Computed values

r2SCAN gives Pt_Ni substitutional defect at the interface between NiGe(010) and Ge(001) (1.55×10¹⁴ per cm²) (remark: the Fermi level reaches a band edge; an idealized interface; this method failed its lab check) an electron barrier of 0.32 eV and a hole barrier of 0.04 eV. r2SCAN gives the Al2O3–crystalline W3TaN4 interface, interfacial oxygen 2 nm⁻² (remark: a learned potential made the glass) a work function of the parted electrode of 5.617 eV and a unrelaxed work of separation of 1.595 J/m². r2SCAN+rVV10 gives tetragonal GeO2(100) covered by SrSn2As2(0001) a shortest distance across of 2.99 Å and an interface dipole of -1.74 eV. r2SCAN+rVV10 predicts that Mo2N(001) covered by LaOF(001) (remark: this method missed its lab check) has a static permittivity of the film along the normal of 10.7.